Computed values

| formula | space group | functional | remark | K_0 [GPa] |
|---|---|---|---|---|
| Ba2AgPd3Zn4 | C222 | DFT (r2SCAN) | - | 58 |
| Cs4BeP2 | R-3m | PET-MAD-S 1.6 (machine-learned potential) | - | 15 |
| rhombohedral Ta4Mo3 | No. 160 | EAM (force field) | - | 220 |
| monoclinic Cs3RbAg2PAs | No. 6 | MACE-MPA-0 (machine-learned potential) | - | 17 |
| cubic TaPtCuZn | No. 216 | DFT (PBEsol) | - | 208 |
| trigonal Ni2Zn2Ge | No. 164 | MACE-MPA-0 (machine-learned potential) | - | 120 |
| orthorhombic Fe3RuZn12 | No. 38 | PET-OMat-S (machine-learned potential) | not the ground state | 116 |
| orthorhombic LaScZrPt2 | No. 22 | DFT (PBEsol) | - | 114 |